Simulation summary

- CuP3O9 (P212121): r2SCAN shifted to the HSE06 gap calculated absorption onset energy minus bandgap 0.02 eV, threshold energy for direct absorption of 10 per micrometer 2.63 eV, direct-transition absorption coefficient α(589 nm) 0.00 per μm, maximum theoretical PV efficiency for a 0.5-micrometer-thick absorber (direct absorption only) 12.7 %
- Ag₄BaGe (Cmcm): DFT-r2SCAN reflectance at a wavelength of 450 nm 53 %, reflectance at a wavelength of 550 nm 57 %, reflectance at a wavelength of 633 nm 60 %, reflectance at a wavelength of 650 nm 60 %
- Ba2AlSn2 (C2/m), 119Sn Mössbauer spectrum: DFT-r2SCAN average Mössbauer isomer shift (IS) referenced to CaSnO₃ or SnO₂ 1.97 mm/s
- Sr6InCr(BO3)6 (R-3): r2SCAN+U K0 97 GPa
- C14H8Cl2N2O2 (P21/c): r2SCAN+rVV10 electron DOS effective mass 11 m₀, effective DOS Nc (T = 300 K) 9.3e+20 cm⁻³, energy offset of the second conduction band from the first 0.00 eV, valence-band density-of-states effective mass 20 m₀, NV (300 K) 2.2e+21 cm⁻³, energy offset between the first and second valence bands 0.00 eV
- rhombohedral bismuth: r2SCAN+rVV10 DOS at EF 0.075 per eV per atom
- ZrCrGe (Pnma): DFT-r2SCAN ρλ product along the least favorable axis 60.4 ×10⁻¹⁶ Ω m²
- BaCeUS6 (P-31c): r2SCAN+rVV10 calculated minimum direct energy gap 1.20 eV, calculated Eg (with SOC) 1.04 eV
- Fe₅B₂P (I4/mcm): DFT-r2SCAN L* (CIELAB colour) 76, a* (CIELAB colour) 2, CIE b* 3, chroma in the CIE L*a*b* colour space 3
- Al₃Ca₃SbSi₂O₁₄ (P321): DFT-r2SCAN dE_g/dP 46.2 meV/GPa, calculated volume deformation potential of the band gap aV -5.38 eV, calculated dE_g^dir/d ln V -5.02 eV, inverse volume compressibility 117 GPa
- Tl₄KF₁₂ (Im3̄): DFT-r2SCAN Tl–F nearest-neighbor distance 2.20 angstrom, K–F nearest-neighbor distance 2.92 angstrom
- LiAc3Mn2O9 (P-3m1): r2SCAN + spin-orbit coupling magnetocrystalline anisotropy constant -0.070 MJ/m³, magnetic anisotropy ΔE -0.039 meV per magnetic atom